Simulation summary

Formula  Symmetry  Theory  Result
Ba2RhPtN  P4/mmm  r²SCAN+rVV10  field gradient Vzz (N) -4.76 ×10²¹ V/m²; field gradient's asymmetry (N) 0.01; quadrupole coupling size (N) 2.35 MHz; highest NQR line (N) 1.77 MHz
Ag6Zn5Al  Cmmm  r2SCAN meta-GGA  interband ε2 (3 eV) 12; interband ε2 (5 eV) 2.8
Fe5Pd  Cmmm  r²SCAN+SOC  magnetic anisotropy constant 0.22 MJ/m³; magnetic anisotropy energy 0.021 meV per magnetic atom; magnetic anisotropy field 0.25 T; magnetic hardness parameter 0.23; bound on the energy product 391 kJ/m³; spin magnetisation 2.25 T
Rb3PbZn2F9  P-3m1  r2SCAN meta-GGA  calculated least direct gap with spin-orbit coupling 4.56 eV